Ce-Ga compound CeGa2 (space group P6/mmm, no. 191) by OFR2 => calculated band gap 0.00 eV [lab value: band gap 0 eV (AlB2 type, a metal, no gap)]
ZrVS4 (zirconium vanadium sulfide) (space group Pc, no. 7), (010) surface, thickness t = 6.0 Å by HSE03 => calculated band gap 1.61 eV
RbBaHgBi (space group F-43m), (110) surface, 8.9 Å film by HSE06 hybrid DFT => calculated band gap 0.64 eV
GaAl2Sb3 (space group Cc), (010) surface, 19.5 Å film by HISS+SOC => calculated band gap 1.19 eV